{"compound": "In₂AsBi", "space_group": "P4̄m2", "system": "point defect Vac_In[0], supercell of 32 atoms", "method": "vdW-DF-C09", "calculated HOMO-LUMO gap [eV]": 0.000}
{"compound": "NiB", "space_group": "C2/c", "system": "point defect Al_B, substituted fraction x = 1/16", "method": "PBEsol+DMFT", "largest screened d-shell local moment in the paramagnetic phase [μ_B]": 0.068, "largest equal-time local magnetic moment of any d shell [μ_B]": 1.062}